Simulation summary

PBE gives an orthorhombic Ta2NbC3(010) slab (space group Immm, no. 71) (thickness t = 6.7 Å) a vacuum work function of 3.5 eV.

LDA predicts that a (001) thin film of NiCu6 (≈8-Å-thick layer, film plane {311} in the underlying cubic frame, outermost Cu exchanged for Ag) has a vacuum work function of 4.6 eV.